Q: What does DFT-r2SCAN give for an O atom (bonded to 3 Ga; 3.11 Å from the defect) at an O vacancy (charge 0; the missing O was bonded to 3 Ga; nearest metals Ga at 1.5 Å, Ga at 1.6 Å, Ga at 2.6 Å, Ga at 3.5 Å and Zn at 3.5 Å) in amorphous In-Ga-Zn oxide (In:Ga:Zn = 1:4:1) (remark: not checked against measurements; a learned potential made the glass; with the core hole its sign may differ)?
A: The initial-state O 1s binding-energy shift (relative to its element's mean in the defect-free film) is -0.25 eV and the initial-state O 1s binding-energy shift (relative to the same atom without the defect) is -0.19 eV.

Task: estimate the DFT-r2SCAN result for an O atom (neighbours Zn at 1.98 Å (which has 4 O), Zn at 1.98 Å (4 O), Zn at 2.01 Å (4 O), Zn at 2.03 Å (4 O); 2.69 Å from the defect) at an O vacancy (charge +2; the missing O was bonded to 1 Ga and 2 Zn; nearest metals Zn at 1.9 Å, Ga at 2.4 Å, Zn at 2.4 Å, Ga at 2.7 Å and Zn at 2.8 Å) in amorphous Ga-Zn-O with Ga:Zn = 1:1 (remark: not checked against measurements; a learned potential made the glass; without the cell's charged background, about 0.2 eV higher per unit of positive charge; with the core hole its sign may differ).
Answer: initial-state O 1s binding-energy shift (relative to its element's mean in the defect-free film) 0.16 eV and initial-state O 1s binding-energy shift (relative to the same atom without the defect) 0.99 eV

Task: estimate the DFT-r2SCAN result for an O atom (bonded to 4 In; 2.83 Å from the defect) at interstitial H (charge -1; as a hydroxyl; nearest metals Ga at 2.3 Å, In at 2.7 Å, In at 2.8 Å, In at 2.9 Å and In at 3.1 Å) in amorphous In-Ga oxide (In:Ga = 3:1) (remark: not checked against measurements; a learned potential made the glass; metals trap two of the electrons, and in HSE06 such forms are almost never as stable as charge +1; includes a lasting rearrangement of the glass; without the cell's charged background, about 0.2 eV higher per unit of positive charge; with the core hole its sign may differ).
Answer: initial-state O 1s binding-energy shift (relative to its element's mean in the defect-free film) 0.24 eV and initial-state O 1s binding-energy shift (relative to the same atom without the defect) -0.14 eV

Task: estimate the DFT-r2SCAN result for an O atom (bonded to 3 In; 3.34 Å from the defect) at an O vacancy holding one H (charge -1; as H on metal; the missing O was bonded to 2 In and 1 Ga; nearest metals Ga at 1.9 Å, In at 2.3 Å, In at 2.5 Å, In at 3.6 Å and Ga at 3.7 Å) in amorphous In-Ga-O with In:Ga = 1:1 (remark: not checked against measurements; a learned potential made the glass; it may ionize in a larger cell; metals trap two of the electrons, and in HSE06 such forms are almost never as stable as charge +1; without the cell's charged background, about 0.2 eV higher per unit of positive charge; with the core hole its sign may differ).
Answer: initial-state O 1s binding-energy shift (relative to its element's mean in the defect-free film) -0.19 eV and initial-state O 1s binding-energy shift (relative to the same atom without the defect) 0.11 eV

Task: estimate the DFT-r2SCAN result for an O atom (bonded to 1 In, 1 Ga and 1 Zn; 3.64 Å from the defect) at interstitial H (charge -1; as a hydroxyl; nearest metals Ga at 2.4 Å, Ga at 2.5 Å, In at 2.6 Å, Ga at 2.8 Å and In at 3.2 Å) in amorphous In-Ga-Zn oxide (In:Ga:Zn = 2:3:1) (remark: not checked against measurements; a learned potential made the glass; the structure isn't a minimum in HSE06; metals trap two of the electrons, and in HSE06 such forms are almost never as stable as charge +1; without the cell's charged background, about 0.2 eV higher per unit of positive charge; with the core hole its sign may differ).
Answer: initial-state O 1s binding-energy shift (relative to its element's mean in the defect-free film) 0.34 eV and initial-state O 1s binding-energy shift (relative to the same atom without the defect) 0.20 eV

Q: What does DFT-r2SCAN give for an O atom (bonded to 3 In and 1 Zn; 3.20 Å from the defect) at an O vacancy holding one H (charge +1; as H on metal; the missing O was bonded to 4 Zn; nearest metals Zn at 1.9 Å, Zn at 1.9 Å, Zn at 1.9 Å, Zn at 2.2 Å and Ga at 3.4 Å) in amorphous 5:1:6 indium-gallium-zinc oxide (remark: not checked against measurements; a learned potential made the glass; without the cell's charged background, about 0.2 eV higher per unit of positive charge; with the core hole its sign may differ)?
A: The initial-state O 1s binding-energy shift (relative to its element's mean in the defect-free film) is -0.03 eV and the initial-state O 1s binding-energy shift (relative to the same atom without the defect) is -0.18 eV.

Task: estimate the DFT-r2SCAN result for an O atom (bonded to 2 In and 2 Zn; 3.63 Å from the defect) at an O vacancy holding two H (charge +2; as one H on metal and a hydroxyl; the missing O was bonded to 4 In; nearest metals In at 1.9 Å, In at 2.4 Å, In at 2.5 Å, In at 2.9 Å and Zn at 3.5 Å) in amorphous In-Zn-O with In:Zn = 2:1 (remark: not checked against measurements; a learned potential made the glass; without the cell's charged background, about 0.2 eV higher per unit of positive charge; with the core hole its sign may differ).
Answer: initial-state O 1s binding-energy shift (relative to its element's mean in the defect-free film) 0.22 eV and initial-state O 1s binding-energy shift (relative to the same atom without the defect) 0.11 eV

Task: estimate the DFT-r2SCAN result for an O atom (bonded to 2 Ga and 1 Zn; 3.18 Å from the defect) at an O vacancy holding one H (charge -1; as H on metal; the missing O was bonded to 2 Ga and 1 Zn; nearest metals Ga at 1.4 Å, Ga at 1.8 Å, Zn at 2.8 Å, Ga at 3.2 Å and Ga at 3.3 Å) in amorphous Ga-Zn-O with Ga:Zn = 5:1 (remark: not checked against measurements; a learned potential made the glass; metals trap two of the electrons; without the cell's charged background, about 0.2 eV higher per unit of positive charge; with the core hole its sign may differ).
Answer: initial-state O 1s binding-energy shift (relative to its element's mean in the defect-free film) -0.46 eV and initial-state O 1s binding-energy shift (relative to the same atom without the defect) -0.01 eV

Q: What does DFT-r2SCAN give for an O atom (bonded to 2 Ga and 1 Zn; 2.94 Å from the defect) at interstitial H (charge -1; as a hydroxyl; nearest metals Ga at 2.5 Å, Zn at 2.5 Å, Zn at 2.5 Å, Zn at 2.6 Å and Ga at 2.7 Å) in amorphous Ga-Zn-O with Ga:Zn = 2:1 (remark: not checked against measurements; a learned potential made the glass; metals trap two of the electrons; includes a lasting rearrangement of the glass; without the cell's charged background, about 0.2 eV higher per unit of positive charge; with the core hole its sign may differ)?
A: The initial-state O 1s binding-energy shift (relative to its element's mean in the defect-free film) is 0.25 eV and the initial-state O 1s binding-energy shift (relative to the same atom without the defect) is 0.00 eV.

Task: estimate the DFT-r2SCAN result for an O atom (bonded to 2 In and 1 Zn; to 3 In and 1 Zn without the defect; 2.40 Å from the defect) at interstitial H (charge -1; as a hydroxyl; nearest metals In at 2.3 Å, Zn at 2.5 Å, In at 2.5 Å, In at 2.7 Å and Zn at 3.0 Å) in amorphous 5:1:3 indium-gallium-zinc oxide (remark: not checked against measurements; a learned potential made the glass; metals trap two of the electrons, and in HSE06 such forms are almost never as stable as charge +1; includes a lasting rearrangement of the glass; without the cell's charged background, about 0.2 eV higher per unit of positive charge; with the core hole its sign may differ).
Answer: initial-state O 1s binding-energy shift (relative to its element's mean in the defect-free film) -0.27 eV and initial-state O 1s binding-energy shift (relative to the same atom without the defect) -0.64 eV

Q: What does DFT-r2SCAN give for an O atom (bonded to 4 In; 3.33 Å from the defect) at an O vacancy (charge 0; the missing O was bonded to 4 In; nearest metals In at 1.7 Å, In at 2.2 Å, In at 2.3 Å, In at 2.6 Å and In at 3.8 Å) in amorphous In2O3 (a-In2O3) (remark: not checked against measurements; a learned potential made the glass; it may ionize in a larger cell; includes a lasting rearrangement of the glass; with the core hole its sign may differ)?
A: The initial-state O 1s binding-energy shift (relative to its element's mean in the defect-free film) is 0.40 eV and the initial-state O 1s binding-energy shift (relative to the same atom without the defect) is 0.15 eV.

Task: estimate the DFT-r2SCAN result for an O atom (bonded to 1 In and 2 Ga; 3.41 Å from the defect) at interstitial H (charge +1; as a hydroxyl; nearest metals Ga at 2.3 Å, Ga at 2.5 Å, Ga at 2.6 Å, Ga at 3.0 Å and Ga at 3.2 Å) in amorphous In-Ga-O with In:Ga = 1:5 (remark: not checked against measurements; a learned potential made the glass; without the cell's charged background, about 0.2 eV higher per unit of positive charge; with the core hole its sign may differ).
Answer: initial-state O 1s binding-energy shift (relative to its element's mean in the defect-free film) 0.11 eV and initial-state O 1s binding-energy shift (relative to the same atom without the defect) 0.04 eV

Task: estimate the DFT-r2SCAN result for an O atom (bonded to 2 In and 1 Ga; 3.44 Å from the defect) at an O vacancy with one H 4.2 Å away (charge -1; as H on metal; the missing O was bonded to 1 In and 2 Ga; the metals nearest to the vacant site are Zn at 1.7 Å, In at 1.8 Å, In at 2.3 Å, In at 2.4 Å and Ga at 3.5 Å) in amorphous 4:1:1 indium-gallium-zinc oxide (remark: not checked against measurements; a learned potential made the glass; metals trap two of the electrons, and in HSE06 such forms are almost never as stable as charge +1; without the cell's charged background, about 0.2 eV higher per unit of positive charge; with the core hole its sign may differ).
Answer: initial-state O 1s binding-energy shift (relative to its element's mean in the defect-free film) 0.20 eV and initial-state O 1s binding-energy shift (relative to the same atom without the defect) -0.21 eV

Task: estimate the DFT-r2SCAN result for an O atom (bonded to 3 Ga; 3.20 Å from the defect) at an O vacancy holding two H (charge 0; as two H on metals; the missing O was bonded to 3 Ga; nearest metals Ga at 1.7 Å, Ga at 2.1 Å, Ga at 2.9 Å, Ga at 3.2 Å and Ga at 3.5 Å) in amorphous Ga2O3 (a-Ga2O3) (remark: not checked against measurements; a learned potential made the glass; with the core hole its sign may differ).
Answer: initial-state O 1s binding-energy shift (relative to its element's mean in the defect-free film) 0.24 eV and initial-state O 1s binding-energy shift (relative to the same atom without the defect) 0.23 eV

Q: What does DFT-r2SCAN give for an O atom (bonded to 3 In; 3.24 Å from the defect) at an O vacancy (charge +2; the missing O was bonded to 4 In; nearest metals In at 1.8 Å, In at 2.3 Å, In at 2.5 Å, In at 2.8 Å and Ga at 3.5 Å) in amorphous In-Ga-O with In:Ga = 2:1 (remark: not checked against measurements; a learned potential made the glass; includes a lasting rearrangement of the glass; without the cell's charged background, about 0.2 eV higher per unit of positive charge; with the core hole its sign may differ)?
A: The initial-state O 1s binding-energy shift (relative to its element's mean in the defect-free film) is -0.74 eV and the initial-state O 1s binding-energy shift (relative to the same atom without the defect) is -0.16 eV.

Task: estimate the DFT-r2SCAN result for an O atom (bonded to 3 In and 1 Zn; 3.78 Å from the defect) at interstitial H (charge -1; as H on metal; nearest metals Zn at 1.6 Å, In at 1.9 Å, In at 2.3 Å, Zn at 3.0 Å and Zn at 3.5 Å) in amorphous In-Ga-Zn oxide (In:Ga:Zn = 3:1:1) (remark: not checked against measurements; a learned potential made the glass; usually not the lowest form at this charge; without the cell's charged background, about 0.2 eV higher per unit of positive charge; with the core hole its sign may differ).
Answer: initial-state O 1s binding-energy shift (relative to its element's mean in the defect-free film) 0.32 eV and initial-state O 1s binding-energy shift (relative to the same atom without the defect) -0.06 eV

Q: What does DFT-r2SCAN give for an O atom (bonded to 1 Ga and 2 Zn; 2.66 Å from the defect) at interstitial H (charge -1; as H on metal; nearest metals Ga at 1.6 Å, Zn at 1.7 Å, Zn at 2.8 Å, Ga at 3.1 Å and Zn at 3.4 Å) in amorphous Ga-Zn oxide (Ga:Zn = 1:2) (remark: not checked against measurements; a learned potential made the glass; usually not the lowest form at this charge; includes a lasting rearrangement of the glass; without the cell's charged background, about 0.2 eV higher per unit of positive charge; with the core hole its sign may differ)?
A: The initial-state O 1s binding-energy shift (relative to its element's mean in the defect-free film) is -0.67 eV and the initial-state O 1s binding-energy shift (relative to the same atom without the defect) is -0.36 eV.

Q: What does DFT-r2SCAN give for an O atom (bonded to 3 Ga; 2.87 Å from the defect) at interstitial H (charge +1; as a hydroxyl; nearest metals Ga at 2.4 Å, In at 2.6 Å, Ga at 2.7 Å, Zn at 2.9 Å and Ga at 3.2 Å) in amorphous In-Ga-Zn oxide (In:Ga:Zn = 1:3:2) (remark: not checked against measurements; a learned potential made the glass; without the cell's charged background, about 0.2 eV higher per unit of positive charge; with the core hole its sign may differ)?
A: The initial-state O 1s binding-energy shift (relative to its element's mean in the defect-free film) is 0.76 eV and the initial-state O 1s binding-energy shift (relative to the same atom without the defect) is 0.14 eV.

Q: What does DFT-r2SCAN give for an O atom (bonded to 2 In, 1 Ga and 1 Zn; 3.13 Å from the defect) at an O vacancy with one H 2.2 Å away (charge -1; as H on metal; the missing O was bonded to 1 In and 3 Zn; the metals nearest to the vacant site are Zn at 1.5 Å, In at 1.9 Å, Zn at 2.4 Å, Zn at 2.5 Å and Zn at 3.7 Å) in amorphous 2:1:2 indium-gallium-zinc oxide (remark: not checked against measurements; a learned potential made the glass; metals trap two of the electrons, and in HSE06 such forms are almost never as stable as charge +1; without the cell's charged background, about 0.2 eV higher per unit of positive charge; with the core hole its sign may differ)?
A: The initial-state O 1s binding-energy shift (relative to its element's mean in the defect-free film) is -0.27 eV and the initial-state O 1s binding-energy shift (relative to the same atom without the defect) is -0.03 eV.

Q: What does DFT-r2SCAN give for an O atom (bonded to 2 In and 2 Zn; 3.81 Å from the defect) (the lower in shift of 2 such) at interstitial H (charge -1; as a hydroxyl; nearest metals In at 2.6 Å, In at 2.7 Å, In at 3.2 Å, In at 3.2 Å and In at 3.4 Å) in amorphous In-Zn-O with In:Zn = 1:1 (remark: not checked against measurements; a learned potential made the glass; it may ionize in a larger cell; metals trap two of the electrons, and in HSE06 such forms are almost never as stable as charge +1; without the cell's charged background, about 0.2 eV higher per unit of positive charge; with the core hole its sign may differ)?
A: The initial-state O 1s binding-energy shift (relative to its element's mean in the defect-free film) is -0.03 eV and the initial-state O 1s binding-energy shift (relative to the same atom without the defect) is -0.04 eV.

Q: What does DFT-r2SCAN give for an O atom (bonded to 2 In and 2 Ga; 3.75 Å from the defect) at interstitial H (charge +1; as a hydroxyl; nearest metals Ga at 2.4 Å, Ga at 2.5 Å, In at 3.0 Å, Ga at 3.2 Å and Ga at 3.3 Å) in amorphous In-Ga-O with In:Ga = 1:2 (remark: not checked against measurements; a learned potential made the glass; includes a lasting rearrangement of the glass; without the cell's charged background, about 0.2 eV higher per unit of positive charge; with the core hole its sign may differ)?
A: The initial-state O 1s binding-energy shift (relative to its element's mean in the defect-free film) is -0.05 eV and the initial-state O 1s binding-energy shift (relative to the same atom without the defect) is 0.06 eV.

Task: estimate the DFT-r2SCAN result for an O atom (bonded to 3 In; to 4 In without the defect; 1.81 Å from the defect) at an O vacancy (charge +2; the missing O was bonded to 3 In; nearest metals In at 1.9 Å, In at 2.0 Å, In at 2.2 Å, In at 3.7 Å and In at 3.9 Å) in amorphous In-Zn-O with In:Zn = 5:1 (remark: not checked against measurements; a learned potential made the glass; without the cell's charged background, about 0.2 eV higher per unit of positive charge; with the core hole its sign may differ).
Answer: initial-state O 1s binding-energy shift (relative to its element's mean in the defect-free film) -0.16 eV and initial-state O 1s binding-energy shift (relative to the same atom without the defect) -0.10 eV

Q: What does DFT-r2SCAN give for an O atom (bonded to 1 Ga and 3 Zn; 2.59 Å from the defect) at an O vacancy holding one H (charge -1; as H on metal; the missing O was bonded to 4 Zn; nearest metals Zn at 1.6 Å, Zn at 1.7 Å, Zn at 1.7 Å, Zn at 2.2 Å and Zn at 3.5 Å) in amorphous Ga-Zn-O with Ga:Zn = 1:5 (remark: not checked against measurements; a learned potential made the glass; metals trap two of the electrons, and in HSE06 such forms are almost never as stable as charge +1; without the cell's charged background, about 0.2 eV higher per unit of positive charge; with the core hole its sign may differ)?
A: The initial-state O 1s binding-energy shift (relative to its element's mean in the defect-free film) is 0.42 eV and the initial-state O 1s binding-energy shift (relative to the same atom without the defect) is 0.26 eV.

Q: What does DFT-r2SCAN give for an O atom (bonded to 1 In and 2 Ga; to 2 In and 2 Ga without the defect; 2.72 Å from the defect) at an O vacancy holding one H (charge -1; as H on metal; the missing O was bonded to 1 In, 1 Ga and 2 Zn; nearest metals Zn at 1.3 Å, Ga at 1.9 Å, Zn at 1.9 Å, In at 2.6 Å and Ga at 3.2 Å) in amorphous InGaZnO4 (cooled at 3 K/ps) (remark: not checked against measurements; a learned potential made the glass; it may ionize in a larger cell; metals trap two of the electrons, and in HSE06 such forms are almost never as stable as charge +1; without the cell's charged background, about 0.2 eV higher per unit of positive charge; with the core hole its sign may differ)?
A: The initial-state O 1s binding-energy shift (relative to its element's mean in the defect-free film) is 0.34 eV and the initial-state O 1s binding-energy shift (relative to the same atom without the defect) is 0.02 eV.

Q: What does DFT-r2SCAN give for an O atom (bonded to 4 Zn; 3.62 Å from the defect) at an O vacancy holding two H (charge 0; as two H on metals; the missing O was bonded to 4 Zn; nearest metals Zn at 1.9 Å, Zn at 1.9 Å, Zn at 2.3 Å, Zn at 2.4 Å and Zn at 3.1 Å) in amorphous In-Zn-O with In:Zn = 1:5 (remark: not checked against measurements; a learned potential made the glass; with the core hole its sign may differ)?
A: The initial-state O 1s binding-energy shift (relative to its element's mean in the defect-free film) is -0.27 eV and the initial-state O 1s binding-energy shift (relative to the same atom without the defect) is -0.27 eV.

Task: estimate the DFT-r2SCAN result for an O atom (bonded to 4 In; to 3 In without the defect; 3.00 Å from the defect) at an O vacancy holding one H (charge +1; as H on metal; the missing O was bonded to 3 In; nearest metals In at 1.9 Å, In at 2.1 Å, In at 2.3 Å, In at 3.1 Å and Ga at 3.3 Å) in amorphous 2:1:1 indium-gallium-zinc oxide (remark: not checked against measurements; a learned potential made the glass; without the cell's charged background, about 0.2 eV higher per unit of positive charge; with the core hole its sign may differ).
Answer: initial-state O 1s binding-energy shift (relative to its element's mean in the defect-free film) 0.45 eV and initial-state O 1s binding-energy shift (relative to the same atom without the defect) 0.37 eV

Q: What does DFT-r2SCAN give for an O atom (bonded to 2 Ga and 1 Zn; 3.06 Å from the defect) at an O vacancy (charge 0; the missing O was bonded to 2 In and 1 Ga; nearest metals Ga at 1.5 Å, In at 1.7 Å, In at 2.2 Å, Ga at 3.3 Å and Ga at 3.5 Å) in amorphous 1:1:2 indium-gallium-zinc oxide (remark: not checked against measurements; a learned potential made the glass; with the core hole its sign may differ)?
A: The initial-state O 1s binding-energy shift (relative to its element's mean in the defect-free film) is -0.46 eV and the initial-state O 1s binding-energy shift (relative to the same atom without the defect) is -0.35 eV.

Task: estimate the DFT-r2SCAN result for an O atom (bonded to 2 In and 1 Ga; 3.79 Å from the defect) at an O vacancy holding one H (charge -1; as H on metal; the missing O was bonded to 1 In and 2 Ga; nearest metals Ga at 1.8 Å, In at 2.4 Å, Ga at 2.8 Å, In at 3.4 Å and Ga at 3.5 Å) in amorphous 3:2:1 indium-gallium-zinc oxide (remark: not checked against measurements; a learned potential made the glass; it may ionize in a larger cell; metals trap two of the electrons, and in HSE06 such forms are almost never as stable as charge +1; without the cell's charged background, about 0.2 eV higher per unit of positive charge; with the core hole its sign may differ).
Answer: initial-state O 1s binding-energy shift (relative to its element's mean in the defect-free film) 0.26 eV and initial-state O 1s binding-energy shift (relative to the same atom without the defect) 0.20 eV

Q: What does DFT-r2SCAN give for an O atom (bonded to 2 In and 2 Zn; to 2 In and 3 Zn without the defect; 2.99 Å from the defect) at interstitial H (charge -1; as a hydroxyl; nearest metals Zn at 2.4 Å, Zn at 2.5 Å, In at 2.9 Å, Zn at 3.0 Å and In at 3.1 Å) in amorphous In-Zn-O with In:Zn = 1:2 (remark: not checked against measurements; a learned potential made the glass; it may ionize in a larger cell; metals trap two of the electrons, and in HSE06 such forms are almost never as stable as charge +1; includes a lasting rearrangement of the glass; without the cell's charged background, about 0.2 eV higher per unit of positive charge; with the core hole its sign may differ)?
A: The initial-state O 1s binding-energy shift (relative to its element's mean in the defect-free film) is -0.47 eV and the initial-state O 1s binding-energy shift (relative to the same atom without the defect) is -0.01 eV.

Q: What does DFT-r2SCAN give for an O atom (bonded to 2 In and 2 Zn; 3.16 Å from the defect) at interstitial H (charge -1; as a hydroxyl; nearest metals In at 2.3 Å, In at 2.5 Å, Zn at 2.5 Å, Zn at 2.6 Å and Zn at 2.7 Å) in amorphous 2:1:3 indium-gallium-zinc oxide (remark: not checked against measurements; a learned potential made the glass; metals trap two of the electrons, and in HSE06 such forms are almost never as stable as charge +1; without the cell's charged background, about 0.2 eV higher per unit of positive charge; with the core hole its sign may differ)?
A: The initial-state O 1s binding-energy shift (relative to its element's mean in the defect-free film) is -0.38 eV and the initial-state O 1s binding-energy shift (relative to the same atom without the defect) is -0.03 eV.

Task: estimate the DFT-r2SCAN result for an O atom (bonded to 4 In; 3.18 Å from the defect) at an O vacancy with one H 2.1 Å away (charge -1; as H on metal; the missing O was bonded to 3 In and 1 Zn; the metals nearest to the vacant site are In at 1.6 Å, In at 1.8 Å, Zn at 2.4 Å, In at 2.8 Å and In at 3.5 Å) in amorphous 10:1:1 indium-gallium-zinc oxide (remark: not checked against measurements; a learned potential made the glass; it may ionize in a larger cell; metals trap two of the electrons, and in HSE06 such forms are almost never as stable as charge +1; without the cell's charged background, about 0.2 eV higher per unit of positive charge; with the core hole its sign may differ).
Answer: initial-state O 1s binding-energy shift (relative to its element's mean in the defect-free film) 0.12 eV and initial-state O 1s binding-energy shift (relative to the same atom without the defect) 0.07 eV

Q: What does DFT-r2SCAN give for an O atom (bonded to 1 Ga and 2 Zn; 3.65 Å from the defect) at an O vacancy holding two H (charge +2; as one H on metal and a hydroxyl; the missing O was bonded to 2 In and 2 Zn; nearest metals In at 1.9 Å, Zn at 2.1 Å, Zn at 2.2 Å, Ga at 3.1 Å and In at 3.2 Å) in amorphous In-Ga-Zn oxide (In:Ga:Zn = 1:1:4) (remark: not checked against measurements; a learned potential made the glass; without the cell's charged background, about 0.2 eV higher per unit of positive charge; with the core hole its sign may differ)?
A: The initial-state O 1s binding-energy shift (relative to its element's mean in the defect-free film) is -0.51 eV and the initial-state O 1s binding-energy shift (relative to the same atom without the defect) is 0.16 eV.